| crystal | symmetry | functional | formation energy from the elements [eV per atom] |
|---|---|---|---|
| Ta2P3 | C2/m, no. 12 | RPA@r²SCAN | -0.6 |
| PbZnTe2 | I-42d, no. 122 | optPBE-vdW | -0.3 |
| La4PdPt3Si4 | Cc, no. 9 | PET-OMat-S (machine-learned potential) | -1.1 |
| Ni7PtAl4 | Pm, no. 6 | r²SCAN+rVV10 | -0.5 |